Simulation summary

Al4PN3 (space group Cm) by r2SCAN -> formation energy per atom -1.2 eV atom⁻¹
AlGa2As3 (space group Cc, #9) by PBE -> formation energy per atom -0.4 eV atom⁻¹
GeBiSbTe4 (space group I-4m2, #119) by PW91 -> formation energy per atom 0.0 eV atom⁻¹
Bi2InTl (space group P4/mmm, #123) by PBE -> formation energy per atom 0.0 eV atom⁻¹
TiAl2PbO6 (space group P4/mmm, #123) by r2SCAN -> formation energy per atom -2.5 eV atom⁻¹
SnPdTh (space group F-43m, #216) by SCAN -> formation energy per atom -1.0 eV atom⁻¹
VSSe (space group P3m1) by PBE+D3(BJ) -> formation energy per atom -0.8 eV atom⁻¹
GaInO3 II by PBEsol -> formation energy per atom -1.8 eV atom⁻¹
CuPt-ordered Ga2PAs (space group R3m, #160) by r2SCAN (remark: doubtful: it includes the strain energy of another functional's geometry) -> formation energy per atom -0.5 eV atom⁻¹
rocksalt lanthanum arsenide by PBE+D3 -> formation energy per atom -1.6 eV atom⁻¹ [expt.: formation enthalpy = -73 kcal/mol, or -1.58 eV/atom (NaCl structure)]
Ge3Si3N8 (space group C2, #5) by PBE+D3(BJ) (remark: doubtful: it includes the strain energy of another functional's geometry) -> formation energy per atom -0.7 eV atom⁻¹
CrFePt3Ni3 (space group P-4m2) by MS2 (remark: doubtful: it includes the strain energy of another functional's geometry) -> formation energy per atom -0.2 eV atom⁻¹
MoZrS4 (space group P2/m, #10) by optB88-vdW (remark: doubtful: it includes the strain energy of another functional's geometry) -> formation energy per atom -1.3 eV atom⁻¹
Ca4CBr4 (space group I4/mmm, #139) by PET-MAD-S 1.6+D3(BJ) (machine-learned potential) -> formation energy per atom -1.6 eV atom⁻¹
CoLi8O6 (space group P63cm, #185) by PBE -> formation energy per atom -1.7 eV atom⁻¹
LiNiSn2 (space group P-3m1) by LDA (remark: doubtful: it includes the strain energy of another functional's geometry) -> formation energy per atom -0.3 eV atom⁻¹